Computed values

Formula & Symmetry & System & Method & Remark & Result \\
\hline
ZB GaAs & - & arsenic on the gallium site neighboring a carbon substitutional on arsenic, lowest formation energy configuration for each q & HSE06 & - & relaxation volume (charge +1, Fermi level at the valence band top) -25.1 Å³; relaxation volume (charge +1, Fermi level at the conduction band bottom) -6.4 Å³; slope of the formation energy with tensile biaxial strain in the (001) plane (charge +1, Fermi level at the valence band top) 130 meV/%; slope of the formation energy with tensile strain under uniaxial stress along [110] (charge +1, Fermi level at the valence band top, minimum over orientations) 61 meV/%; slope of the formation energy with tensile strain under uniaxial stress along [110] (charge +1, Fermi level at the valence band top, maximum over orientations) 66 meV/% \\
alpha-Al$_{2}$O$_{3}$ & - & lanthanum substitutional on aluminum neighboring an yttrium substitutional on aluminum, lowest formation energy configuration for each q & HSE06 & not checked against measurements & relaxation volume (charge +1, Fermi level at the valence band top) 29.7 Å³; relaxation volume (charge +1, Fermi level at the conduction band bottom) 37.9 Å³ \\
4H-SiC & P63mc & S on C's site next to a vacancy of C, in its lowest form at each charge & HSE06 & not checked against measurements & relaxation volume (charge +1, Fermi level at the valence band top) 7.3 Å³; relaxation volume (charge +1, Fermi level at the conduction band bottom) 7.6 Å³; slope of the formation energy with tensile biaxial strain in the (001) plane (charge +1, Fermi level at the valence band top) -61 meV/%; slope of the formation energy with tensile strain under uniaxial stress along [100] (charge +1, Fermi level at the valence band top, minimum over orientations) -140 meV/%; slope of the formation energy with tensile strain under uniaxial stress along [100] (charge +1, Fermi level at the valence band top, maximum over orientations) 34 meV/% \\
monoclinic ZrO2 & P21/c & Nb on Zr's site next to Sr on Zr's site, in its lowest form at each charge & HSE06 & the pair may not be bound; not checked against measurements & relaxation volume (charge -3, Fermi level at the valence band top) 14.5 Å³; relaxation volume (charge -3, Fermi level at the conduction band bottom) 16.2 Å³ \\
monoclinic HfO$_{2}$ & P2$_{1}$/c, monoclinic & yttrium substitutional on hafnium neighboring the lithium interstitial, lowest formation energy configuration for each q & HSE06 & not checked against measurements & relaxation volume (charge 0) 9.4 Å³; slope of the formation energy with tensile biaxial strain in the (001) plane (charge 0) -178 meV/%; slope of the formation energy with tensile strain under uniaxial stress along [100] (charge 0) -82 meV/% \\